Computed values

| crystal | theory | work of separation [J/m²] | shortest distance across [Å] | interface dipole [eV] |
|---|---|---|---|---|
| F-43m AgI(110) on P21/c Ag2SiS3(001), fit 2 | r2SCAN+rVV10 | 0.318 | 2.44 | 0.361 |
| BaZrO$_3$ (110) (Pm$\bar{3}$m)/CuInSe$_2$ (110) (I$\bar{4}$2d) junction | r2SCAN+rVV10 | 1.02 | 2.06 | -0.885 |